disordered RuO2 layer on Ru(0001), with 3.8 OH per nm² (a model of ruthenium's native oxide), reaction O-H* + Ru(chd)(CO)3 → O-Ru(CO)3(chd·H)* (Ru(chd)(CO)3 = tricarbonyl(1,3-cyclohexadiene)ruthenium), 1.57 nm² cell by r²SCAN+rVV10 (remark: one patch of a glass that a learned potential made; other bonds change too) => Bader atomic charge of the H atom taking part in the reaction, at the transition state 0.35 e, Bader atomic charge of the Ru atom taking part in the reaction, at the transition state 0.87 e, Bader atomic charge of the C atom taking part in the reaction, at the transition state -0.15 e
amorphous HfO₂ surface bearing 6.7 OH groups per nm², reaction [C7H7N]H* + Hf(NMe2)4 → [C7H7N]Hf(NMe2)3* + HNMe2 (Hf(NMe2)4 = tetrakis(dimethylamido)hafnium) at a full inhibitor layer of p-toluidine (bound by toluidine + OH* → C7H8N* + H2O; 4.2 per nm²), less one molecule per cell,, 1.19 nm² cell by r²SCAN+rVV10 (remark: an unconfirmed saddle; one patch of a glass that a learned potential made; other bonds change too) => Bader atomic charge of the H atom taking part in the reaction, at the transition state 0.47 e, Bader atomic charge of the Hf atom taking part in the reaction, at the transition state 2.44 e